First-principles data

r2SCAN meta-GGA run on SrRu2Sb2 [I4/mmm] finished: mean absorption of a small sphere in water from 700 to 1350 nm = 6.6 μm² per μm³, mean absorption of a small sphere in water from 400 to 700 nm = 17.7 μm² per μm³